DFT results

Q³ α-cristobalite SiO₂(101) surface (4.9 SiOH nm⁻²), band of the O-H stretch of weakly hydrogen-bonded OH bonded to Si (3 modes per cell) at the reacting site before the step O-H* + Hf(OMe)4 → O-Hf(OMe)3* + MeOH, slab model with a cell area of 1.6 nm² by DFT (PBEsol) (remark: such values missed their lab check in r2SCAN+rVV10) -> mean harmonic wavenumber weighted by IR intensity 3490 cm-1
pristine Si(001)(2×1), band of the antisymmetric deformation of SiH3 bonded to C (mixed with the umbrella of SiH3 bonded to C; 2 modes per cell) at the reacting site after the step SiH4(g) → SiH3* + H* (at the two atoms of one dimer (bare Si and bare C)), slab model with a cell area of 2.4 nm² by r2SCAN+rVV10 (remark: the structure has an imaginary mode, so may not be a minimum; the product may have lower forms) -> mean harmonic wavenumber weighted by IR intensity 942 cm-1, harmonic vibrational frequency upon H-to-D isotopic substitution 677 cm-1